DFT results

AgGaSn2 (P4/mmm) / DFT (r2SCAN) (remark: without LO-TO splitting) / highest-frequency Γ mode without LO–TO splitting: 112 cm^-1
antiperovskite Ca3NBi (Pm-3m) / sX-LDA / computed bandgap: 0.73 eV